First-principles data

| formula | symmetry | case | method | remark | result |
|---|---|---|---|---|---|
| α-quartz SiO2 | P3221 | Ga on Si's site next to Ge on Si's site, charge -1 | r²SCAN | - | mean Bader charge on 2 Si atoms at 3.5 Å from the defect centre 3.25 e; q<sub>Bader</sub>(O) for one atom 3.7 Å from the defect center -1.63 e; q<sub>Bader</sub>(Si) for one atom 3.8 Å from the defect center 3.24 e; q<sub>Bader</sub>(Si) for one atom 3.9 Å from the defect center 3.25 e; q<sub>Bader</sub>(Si) for one atom 4.1 Å from the defect center 3.25 e; q<sub>Bader</sub>(O) for one atom 4.4 Å from the defect center -1.63 e |
| conversion of adsorbed CH<sub>2</sub>CC and adsorbed oxygen into adsorbed CHCC and adsorbed OH on Ru(10-11) | - | - | r2SCAN+rVV10//rev-vdW-DF2 | not checked against measurements | ΔE of reaction with adsorbates at infinite separation 0.30 eV |
| cubic ZrN | No. 225 | Mo<sub>i</sub> migration | HSE06 on r2SCAN geometries | not checked against measurements; a hybrid on so coarse a k-mesh is unreliable in a metal | migration barrier in all three dimensions 1.58 eV |
| HfO<sub>2</sub> in the tetragonal P42/nmc phase | - | on a (111) polar-phase template at -1% epitaxial strain, each phase in its own minimum-energy orientation | r2SCAN+rVV10 | - | ECN of Hf 6.6; average first-shell bond length of Hf 2.136 Å; ECN of O 3.3; average first-shell bond length of O 2.136 Å |
| Ti substituting for Al at the Σ5 (310)[001] symmetric tilt grain boundary in L12 Al3Sc | - | 0.95 solute atoms per nm² | LDA + Landauer transport | the same calculation in r2SCAN missed its lab check on pure metals' clean boundaries; what a magnetic solute adds depends strongly on the functional; the functionals differ on the solute's moment; may not be converged; its magnetic state is unsure | RA_doped − RA_clean 0.12 fΩ m²; area-specific resistance 1.88 fΩ m²; 1 − T̄ (T̄ = mean electron transmission probability) 52.2 %; Landauer conductance per unit cross-sectional area 0.2773 ×10¹⁵ S/m² |
| amorphous Si3N4 with 4.3 F and 4.3 NH per nm² | - | etch step (*N)SiF3 + FNO(g) → *N(NO) + SiF4(g) (FNO breaking the last Si-N back bond; once the site has reacted with 2 HF), at the Si that starts bonded to F at 1.57, F at 1.58, F at 1.58 and N at 1.67 Å, whose 1.67 Å bond breaks, 1.16 nm² cell | HSE06-D3(BJ)//r2SCAN+rVV10 | r2SCAN+rVV10 missed its lab check on barriers; a lower path may exist; its edge-sharing tetrahedra may be unusually reactive; one patch of a glass that a learned potential made; one site of one small amorphous model; the surface is metastable, as it has a lower form | E(TS) − E(adsorbed reactants) 0.55 eV; transition state energy E<sub>TS</sub> referenced to the free reactants 0.26 eV; E(TS) − E(adsorbed products) 1.52 eV; ΔE<sub>overall</sub> (maximum of later-state minus earlier-state energy, incl. desorption) 0.58 eV |
| gas-phase protolysis MoCp(CO)2(NO) + CH3OH → Mo(CH3O)(CO)2(NO) + CpH | - | - | transition-state theory with Eckart tunneling on PW6B95-D3(BJ)//ωB97X-D3(BJ) | the same calculation in ωB97M-V missed its lab check on rates | log₁₀ of the rate coefficient in cm³ molecule⁻¹ s⁻¹ at 100 °C in the high-pressure limit -33.5; log₁₀ of the rate coefficient in cm³ molecule⁻¹ s⁻¹ at 200 °C in the high-pressure limit -29.5; log₁₀ of the rate coefficient in cm³ molecule⁻¹ s⁻¹ at 300 °C in the high-pressure limit -26.9; log₁₀ of the rate coefficient in cm³ molecule⁻¹ s⁻¹ at 400 °C in the high-pressure limit -25.0 |
| the reaction SiH2I2* → SiH2I* + I* on Si-terminated Mo3Si(110) | - | - | rev-vdW-DF2 | this method missed its lab check; it probably has a faster way to split | barrier height from the adsorbed reactant to the transition state 0.15 eV; E<sub>a</sub>,app (from the gas-phase reactant) -1.72 eV |